CoIr2PdSi4 (Pm) by r²SCAN => enthalpy of formation -0.64 eV/atom
Pt₂B (P6₃/mmc) by LDA => enthalpy of formation -0.21 eV/atom
Ta₅V₅Cu₂ (Pmmm), SL with (m, n) = (1, 1) by r2SCAN+SOC (remark: doubtful: it includes the strain energy of another functional's geometry) => enthalpy of formation 0.13 eV/atom
2H delafossite YCuO₂ by RPA@r2SCAN => enthalpy of formation -2.66 eV/atom
NbWIr₆ (P6̄m2), SL with (m, n) = (1, 1) by PBEsol => enthalpy of formation -0.50 eV/atom
ordered GaTe₀.₅S₀.₅ (P6₃mc) by optPBE-vdW (remark: doubtful: it includes the strain energy of another functional's geometry) => enthalpy of formation -0.48 eV/atom
CrP (P6₃/mmc) by HSE06 => enthalpy of formation -0.11 eV/atom [experimental value: CrP (Pnma): formation enthalpy -106.7 kJ/mol (298 K)]
ordered MnCo₂Si₀.₅Ge₀.₅ (P4/mmm), SL with (m, n) = (1, 1) by MACE-MPA-0 (machine-learned potential) => enthalpy of formation -0.35 eV/atom
Ti₂As (I4/mmm) by PET-OMAD-S (machine-learned potential) => enthalpy of formation -0.91 eV/atom
CuInBr₄ (I4̄) by HSE06 => enthalpy of formation -0.87 eV/atom
VCrGaC (P-3m1) by MS-B86bl (remark: doubtful: it includes the strain energy of another functional's geometry) => enthalpy of formation -0.30 eV/atom
NbMoCN (P3̄m1), SL with (m, n) = (2, 2) by vdW-DF => enthalpy of formation -0.56 eV/atom
Bi₂TaVO₈ (P2/c), SL with (m, n) = (2, 2) by optB88-vdW (remark: doubtful: it includes the strain energy of another functional's geometry) => enthalpy of formation -2.28 eV/atom
HfCr2 (Fd-3m) by MS-B86bl => enthalpy of formation 0.03 eV/atom
MgAl₂Se₂S₂ (C2), SL with (m, n) = (1, 1) by HSE06 => enthalpy of formation -1.23 eV/atom
Mg4La6GaSn (Cmmm), 1 + 1 superlattice by PBEsol => enthalpy of formation -0.30 eV/atom
Ag2SiTeSe2 (Cmc21) by LAK (remark: doubtful: it includes the strain energy of another functional's geometry) => enthalpy of formation -0.26 eV/atom
Cu5Sn (R32) by HSE06 => enthalpy of formation -0.02 eV/atom
OsRuN₄ (Pmn2₁), SL with (m, n) = (2, 2) by PBEsol+SOC (remark: doubtful: it includes the strain energy of another functional's geometry) => enthalpy of formation 0.23 eV/atom
NbSnAs (P4/nmm) by SCAN (remark: doubtful: it includes the strain energy of another functional's geometry) => enthalpy of formation -0.16 eV/atom
Ag₂AsPSe₂ (P2₁/m), SL with (m, n) = (1, 1) by HSE06 (remark: doubtful: it includes the strain energy of another functional's geometry) => enthalpy of formation -0.11 eV/atom
CuAgAs₂S₂ (P2₁/c), SL with (m, n) = (2, 2) by LDA (remark: doubtful: it includes the strain energy of another functional's geometry) => enthalpy of formation -0.14 eV/atom
WB₂ (R3̄m) by LDA (remark: doubtful: it includes the strain energy of another functional's geometry) => enthalpy of formation -0.38 eV/atom
Sc₂Al (P6₃/mmc) by LDA => enthalpy of formation -0.39 eV/atom